Simulation summary

Compound	Symmetry	System	Theory	Result
HgSnBi2	-	(11-20)-oriented film, thickness ≈ 9 Å, indexed as {110} in the underlying cubic cell, Zn substituted for the outermost Hg	GGA-PBEsol	nearest-neighbor distance averaged over all atoms 2.907 Å; thickness excluding van der Waals radii 6.863 Å; distance from a substituted site to the nearest host atom in the film 2.783 Å
La5Si3O	P6_3/mcm, no. 193	B(O) defect, substitution level 1/4	HSE	DOS near EF (about ±0.4 eV) 0.410 states/eV per atom